## h-BN in P63/mmc, B on N's site next to N on B's site, at the measured lattice, charge -1, spin 1/2, about C1 symmetry, nucleus: B with 3 N at 1.46 to 1.49 Å, 4.88 Å from the atom with the most spin
r²SCAN on HSE06 geometries results
remark: this charge is never the stable one; in a test radical the isotropic part was over 25% off the all-electron value
isotropic ¹¹B hyperfine coupling a: 6.94 MHz
axial ¹¹B hyperfine coupling b (A∥ = a + 2b): 2.65 MHz